Calculated properties

With HSE06 on r2SCAN geometries, we obtain for an O atom (bonded to 4 Zn; 2.74 Å from the defect) at an O vacancy holding two H (charge +2; as one H on metal and a hydroxyl; the missing O was bonded to 2 In and 1 Ga; nearest metals Ga at 1.8 Å, In at 2.4 Å, Zn at 2.9 Å, In at 3.0 Å and In at 3.7 Å) in a-InGaZnO4 cooled at a rate of 270 × 10¹² K/s (remark: such values missed their lab check; a learned potential made the glass) a C_Q (e²qQ/h) of ¹⁷O of -1.91 MHz.